{"formula": "sphalerite-structure AlN:(Be,Hf) with 12.5 at.% Be and 12.5 at.% Hf relative to all cations", "case": "no applied stress, one SQS realization with cell contents Al36Be6Hf6N48", "xc": "HSE06 on r2SCAN+rVV10 geometries", "remark": "not checked against measurements", "highest filled level relative to the wurtzite phase's (aligned at the anions) [eV]": -0.39, "lowest empty level relative to the wurtzite phase's (aligned at the anions) [eV]": -0.38}
{"formula": "layered hexagonal AlN alloyed with Ga and Lu (16.7% and 16.7% of the cation sublattice, respectively), flat layers imposed", "case": "no applied stress, one SQS realization with cell contents Al32Ga8Lu8N48", "xc": "HSE06 on r2SCAN+rVV10 geometries", "remark": "not checked against measurements", "highest filled level relative to the wurtzite phase's (aligned at the anions) [eV]": 1.09, "lowest empty level relative to the wurtzite phase's (aligned at the anions) [eV]": 0.09}
{"formula": "layered hexagonal AlN alloyed with Be and Sn (12.5% and 12.5% of the cation sublattice, respectively), flat layers imposed", "case": "no applied stress, one SQS realization with cell contents Al36Be6Sn6N48", "xc": "HSE06 on r2SCAN+rVV10 geometries", "remark": "not checked against measurements", "highest filled level relative to the wurtzite phase's (aligned at the anions) [eV]": 1.32, "lowest empty level relative to the wurtzite phase's (aligned at the anions) [eV]": 0.55}
{"formula": "Zn-substituted BeO in the zinc blende structure, with a Zn cation site fraction of 16.7%", "case": "no applied stress, one SQS realization with cell contents Be40Zn8O48", "xc": "HSE06 on r2SCAN+rVV10 geometries", "remark": "not checked against measurements", "highest filled level relative to the wurtzite phase's (aligned at the anions) [eV]": -0.07, "lowest empty level relative to the wurtzite phase's (aligned at the anions) [eV]": -0.31}
{"formula": "zinc blende ZnS with Mg on 8.33% of the cation sites", "case": "stress-free, one quasi-random Zn44Mg4S48 cell", "xc": "HSE06 on r2SCAN+rVV10 geometries", "remark": "not checked against measurements", "highest filled level relative to the wurtzite phase's (aligned at the anions) [eV]": -0.01, "lowest empty level relative to the wurtzite phase's (aligned at the anions) [eV]": -0.08}
{"formula": "rock-salt AlN co-doped with 12.5 at.% Ca and 12.5 at.% Sn (cation basis)", "case": "no applied stress, one SQS realization with cell contents Al36Ca6Sn6N48", "xc": "HSE06 on r2SCAN+rVV10 geometries", "remark": "not checked against measurements", "highest filled level relative to the wurtzite phase's (aligned at the anions) [eV]": -0.03, "lowest empty level relative to the wurtzite phase's (aligned at the anions) [eV]": 1.12}
{"formula": "Sb-substituted GaN in the zinc blende structure, with a Sb cation site fraction of 16.7%", "case": "no applied stress, one SQS realization with cell contents Ga40Sb8N48", "xc": "HSE06 on r2SCAN+rVV10 geometries", "remark": "not checked against measurements", "highest filled level relative to the wurtzite phase's (aligned at the anions) [eV]": -0.36, "lowest empty level relative to the wurtzite phase's (aligned at the anions) [eV]": -0.09}